Calculated properties

We ran PBE0 on Ba₆HfO₈ [Fm3̄m, No. 225] and found that its magnetic moment is 0.00 μ_B/atom.
When Pr₂NdSi₄ [Immm, No. 71] is calculated with rev-vdW-DF2 (remark: 4f moments left out), the magnetic moment is 0.00 μ_B/atom.
When CaGd₂Te₄ [C2/m, No. 12] is calculated with r²SCAN+rVV10, the magnetic moment is 0.00 μ_B/atom.
We ran r²SCAN on ScBC [P6₃/mmc, No. 194] and found that its magnetic moment is 0.00 μ_B/atom.